DFT results

We ran optB86b-vdW on arsenic incorporated on the sulfur sublattice (site 3 of 3) in TiSn3S7Se in R3m, No. 160 (substituted fraction x = 1/14) (remark: doubtful: it includes the strain energy of another functional's geometry) and found that its ΔE_sub is 1.58 eV.
When neutral antisite selenium on the sulfur sublattice (site 1 of 5) in Hg2Zn6S5Se3 in R3m, No. 160 (pure-element reservoirs, 48-atom supercell) is calculated with r2SCAN, the formation energy is 0.05 eV.
We ran PBEsol on the intermetallic Fe4CoAl (1 1 0) surface in P4/mmm, No. 123 (7.9 Å thick layer) and found that its vacuum work function is 4.89 eV.
When manganese incorporated on the nickel sublattice (next to 6 Te) in Ni2SbTe3 in P-3m1, No. 164 (substituted fraction x = 1/12) is calculated with MACE-MPA-0 (machine-learned potential), the ΔE_sub is 0.25 eV.